* Cu(111) (clean surface), ordered monolayer of the thiol C6H5F9S (R-SH → RS* + ½ H2, R = 1H,1H,2H,2H-perfluorohexyl), 2.6 molecules per nm², 1 per cell: r2SCAN+rVV10 on rev-vdW-DF2 geometries (remark: this kind of calculation missed its lab check; without the metal adatoms that real thiolates bind; such changes were mostly too negative) work function shift relative to the uncoated surface 0.22 eV
* pristine α-Al<sub>2</sub>O<sub>3</sub>(0001), ordered monolayer of the phosphonic acid C6H6F9O3P (R-PO(OH)2 → RPO3H* + H*, R = 1H,1H,2H,2H-perfluorohexyl, H* on a surface anion), 2.04 molecules per nm², 2 per cell: BEEF-vdW on rev-vdW-DF2 geometries (remark: this kind of calculation missed its lab check; such changes were mostly too negative; protons moved, so the layer isn't quite the equation's product; includes a rearrangement of the surface) change in work function after coating, taken as the vacuum-level step with band bending neglected 0.37 eV
* adsorbate-free monoclinic HfO<sub>2</sub>(-111) surface, ordered monolayer of the thiol C2H6S (R-SH → RS* + H*, R = ethyl, H* on a surface anion), 4.58 molecules per nm², 2 per cell: optB88-vdW on rev-vdW-DF2 geometries (remark: this kind of calculation missed its lab check; such changes were mostly too negative; protons moved, so the layer isn't quite the equation's product) change in work function after coating, taken as the vacuum-level step with band bending neglected -0.95 eV